When a (1 0 0)-oriented surface of Ga4InP5 in I-4m2, #119 (7.8 Å film) is calculated with DFT-HSE06, the surface energy is 0.78 J/m². When an ultrathin sheet of TaSe2H in R3m, #160 (2 layers) is calculated with LAK, the computed band gap is 2.41 eV. When a (1 1 0)-oriented surface of NbK3Se2Te2 in Fmm2, #42 (20.2 Å film) is calculated with WC, the ionization potential is 4.96 eV. We ran mBJ on GaAl3Sb2As2 in Amm2, #38 and found that its hole mass (harmonic mean over directions) is 0.306 m_e. We ran r²SCAN+rVV10 on Rb2CdSnCl6 in R-3 and found that its energy of formation is -1.73 eV per atom. We ran DFT-HSE06 on Ni2Zn10Ag15Au6 in P1, #1 (far pair) and found that its density of states within about 0.4 eV of the Fermi level is 0.261 states/eV per atom. We ran PET-OMat-S (machine-learned potential) on AuLiP2 in C2/m, #12 (remark: without LO-TO splitting) and found that its top optical phonon is 482 cm⁻¹. When a neutral vacant Ir site (site 2 of 2) in Ir3B2 in Fdd2, #43 (30-atom cell) is calculated with DFT-r2SCAN, the mean outward shift of the defect site's first shell of neighbours is -0.064 Å and the largest shift of a host atom is 0.141 Å. When AlGaBSb3 in Imm2, #44 is calculated with PET-OMAD-S (machine-learned potential), the shear modulus (Hill average) is 32.48 GPa, the Young's modulus (Hill average) is 82.79 GPa, the Poisson's ratio (Hill average) is 0.275, the longitudinal speed of sound in a polycrystal is 4.451 km/s, the transverse speed of sound in a polycrystal is 2.481 km/s and the elastic Debye temperature is 282.0 K. We ran DFT-PBEsol on a (1 1 1)-oriented surface of Sc6Mg2O in Fm-3m, #225 (20.8 Å film) and found that its work function is 3.86 eV. When neutral antisite Ge on the Pd sublattice (site 2 of 3) in Pd4Sr2Ge3Si in P-4m2, #115 (30-atom cell) is calculated with DFT-PBEsol, the density of states within about 0.4 eV of the Fermi level is 0.438 states/eV per atom. When Sc-site Mo (site 1 of 3) in HfSc5N6 in C2/m, #12 (1 in 15) is calculated with DFT-HSE06 (remark: doubtful: it includes the strain energy of another functional's geometry), the substitution energy is 3.65 eV. We ran BEEF-vdW on HfTi3Co2Au2 in Cm (remark: doubtful: it includes the strain energy of another functional's geometry) and found that its energy of mixing from Hf2CoAu and Ti2CoAu in the P21/m structure is 17.73 meV/atom. When Ni-site Fe (next to 8 Al and 6 Ni) in Al4Ni3Ru in P4/mmm, #123 (1 in 12) is calculated with BEEF-vdW (remark: doubtful: it includes the strain energy of another functional's geometry), the substitution energy is 0.43 eV. When an ultrathin sheet of SnPbSe2 is calculated with DFT-HSE06 (remark: doubtful), the electron affinity is 4.76 eV. We ran DFT-HSE06 on Al3BAs3P in Cm, #8 and found that its computed band gap is 1.65 eV.